Si-terminated hexagonal MoSi2(10-11) covered with atomic molybdenum (surface cell area 1.07 nm²) was studied in RPBE//rev-vdW-DF2 (remark: not checked against measurements; the surface itself rearranges; lies above a mixture of thinner and denser layers in rev-vdW-DF2), where its average formation energy per adsorbate at a coverage of 3.7 nm⁻², relative to bulk Mo equals 0.77 eV and its average formation energy per adsorbate at a coverage of 5.6 nm⁻², relative to bulk Mo equals 0.68 eV.
Within optB88-vdW//rev-vdW-DF2, nitrogen adatom layer on the silicon-terminated Mo5Si3(110) surface (surface cell area 1.01 nm²) (remark: not checked against measurements) is found to have an average formation energy per adsorbate at a coverage of 1.0 nm⁻², relative to gas-phase N2 of -0.98 eV.